Ga3ScAl2N6 [P31m] was studied in DFT-PBE, where its static relative permittivity equals 11.2.

Within PBE+D3(BJ), a 2D sheet of α-SnO (thickness of 4 layers) is found to have an EA of 3.92 eV. Experimentally, SnO (P4/nmm) has an electron affinity of 3.8 eV (printed film about 4 nm thick, UPS).

S substituting for Cl in FePCl [Pmn21] (25% S) was studied in DFT-PBE, where its computed largest gap near EF equals 0.245 eV and its computed E_gap (HOMO-LUMO) equals 0.245 eV.

The (100) surface of ordered TiSe0.5S0.5 [No. 44] (8.4 Å slab) was studied in PET-OMAD-S (machine-learned potential), where its γ_surf equals 1.51 J m⁻².

Ru2Pt [No. 71] was studied in DFT-PBE, where its volume per atom equals 14.4 Å3/atom.

The (100) surface of AlPS4 [No. 82] (11.1 Å slab) was studied in DFT (LDA), where its EA equals 4.77 eV.

Within DFT-PBEsol, a neutral In-on-Sc antisite in ScInN2 [R-3m] (under +1.6% of biaxial strain in the (0001) plane ({111} on the underlying cubic axes), 28-atom cell) is found to have a mean outward displacement of first-shell atoms from the defect site of 0.045 angstrom and a largest displacement magnitude among host-lattice atoms of 0.051 angstrom.

Within DFT-PBEsol, the (110) surface of FeCoPd [No. 107] (7.8 Å slab) is found to have a net magnetization of 1.65 Bohr magnetons per atom.

The (100) surface of AgInBi [No. 44] (4.8 Å slab) was studied in DFT-PBEsol, where its electronic density of states near the Fermi level (within about 0.2 eV) equals 0.319 states/eV per atom.

Within DFT-PBEsol, the (101) surface of argutite (GeO2) (4.8 Å slab) is found to have a computed direct band gap of 3.474 eV. When bulk GeO2 (rutile, P42/mnm) is measured, the band gap is 4.68 eV.

The (0001) surface of hcp Ti (4.6 Å slab) was studied in DFT-PBE (remark: doubtful: it includes the strain energy of another functional's geometry), where its γ_surf equals 1.90 J m⁻². When Ti (P63/mmc) is measured, the mean surface energy is 1.7 J/m².

A neutral O interstitial defect in Ti5Ge3 [No. 193] (32-atom host supercell, Ge-rich regime) was studied in MACE-MPA-0 (machine-learned potential), where its defect formation enthalpy ΔHf equals -5.19 eV.

NiCuAl [No. 156] was studied in DFT-PBEsol, where its cell parameter a equals 2.642 angstrom and its unit cell dimension c equals 5.957 angstrom.

The (010) surface of Ti3SeS2 [No. 8] (8.2 Å slab) was studied in DFT-r2SCAN (remark: doubtful: it includes the strain energy of another functional's geometry), where its γ_surf equals 1.60 J m⁻².

The (110) surface of InSb (18.4 Å slab) was studied in WC, where its computed direct band gap equals 0.388 eV. Experiment gives bulk InSb (cubic, F-43m) a band gap of 0.18 eV (300 K).

TiNb3 [Fm-3m] was studied in DFT-PBE, where its computed band gap equals 0.00 eV.

Te2MoO9 [No. 164] was studied in DFT-PBEsol, where its theoretical density equals 5.066 g cm⁻³, its average nearest-neighbor distance equals 1.887 angstrom, its cell parameter a equals 5.350 angstrom, its unit cell dimension c equals 6.548 angstrom and its avg. distance from Te to its 6 NNs equals 1.895 angstrom.

The (11-20) surface of ZnAl3C3 [No. 160] (8.4 Å slab) was studied in DFT-r2SCAN, where its electronic density of states near the Fermi level (within about 0.2 eV) equals 0.376 states/eV per atom.

Within SevenNet-0 (machine-learned potential), the (111) surface of PdMg3 [Pm-3m] (7.2 Å film) is found to have a γ_surf of 0.70 J m⁻².

The (001) surface of ZrTiO4 [P21] (10.3 Å film) was studied in DFT-PBE, where its average nearest-neighbor distance equals 1.971 angstrom, its extent of the slab's atomic coordinates along the surface normal equals 9.415 angstrom and its separation of the closest pair of atoms equals 1.868 angstrom.

Within DFT-r2SCAN, a neutral Cu-on-Au antisite in L12 Cu3Au [Pm-3m] (32-atom cell) is found to have a mean outward displacement of first-shell atoms from the defect site of -0.060 angstrom and a largest displacement magnitude among host-lattice atoms of 0.060 angstrom.

Within DFT-PBEsol, the (0001) surface of LuInO3 [No. 148] (9.8 Å slab) is found to have a γ_surf of 1.66 J m⁻².

Within PET-OMat-S (machine-learned potential), Mg6SeSTe4 [Cm] is found to have a B0 of 51 GPa.

half-Heusler ZrNiSn [No. 216] was studied in DFT-PBE, where its cell parameter a equals 6.150 angstrom, its theoretical density equals 7.671 g cm⁻³, its average nearest-neighbor distance equals 2.663 angstrom and its avg. distance from Ni to its 8 NNs equals 2.663 angstrom. As measured, it has a = 6.11 Å (half-Heusler, MgAgAs type) and a density of 7.81 g/cm³ (MgAgAs type, X-ray density, X-ray powder diffraction).

A 2D sheet of ordered InSe0.5S0.5 [No. 6] (1 ML) was studied in DFT (LDA) (remark: doubtful: it includes the strain energy of another functional's geometry), where its enthalpy of formation equals -0.50 eV per atom.

Within SevenNet-0 (machine-learned potential), the (11-20) surface of InGaPSb [P3m1] (6.3 Å film) is found to have a γ_surf of 0.27 J m⁻².

The (001) surface of KO4Br [No. 88] (6.5 Å slab) was studied in DFT-PBEsol, where its γ_surf equals 0.11 J m⁻².

Within vdW-DF, In2Ga2AlPAs4 [No. 8] (remark: doubtful: it includes the strain energy of another functional's geometry) is found to have a ΔH_mix relative to Ga4AlPAs4 (Imm2) and In4AlPAs4 (Imm2) of 9.034 meV/atom.

A neutral W vacancy in ordered W0.25Mo0.75N [No. 164] (32-atom supercell) was studied in RPBE, where its electronic density of states near the Fermi level (within about 0.4 eV) equals 0.383 states/eV per atom.

Within DFT-PBEsol, BaPtSb [P-6m2] is found to have an electronic density of states near the Fermi level (within about 0.4 eV) of 0.640 states/eV per atom.

Within PBE0@PBE, the (010) surface of Si2N2O [Cmc21] (11.0 Å film) is found to have an ionization energy of 7.93 eV.

Within PBE+D3(BJ), a 2D sheet of BiSbS3 [No. 12] (1 ML) is found to have an EA of 4.86 eV.